{"formula": "LaCuSn", "sg": "P6₃/mmc, No. 194", "xc": "DFT (PBEsol)", "remark": "doubtful", "average DOS within approximately ±0.2 eV of the Fermi level [states/eV per atom]": 0.280}